According to DFT (PBEsol), the (11-21) twin boundary of WC-structure TaN doped with F on an interstitial site (one solute atom per 0.66 nm²) (remark: not checked against measurements) has an interstitial segregation energy from bulk TaN at the lowest-energy segregation site (negative if exothermic) of -1.32 eV.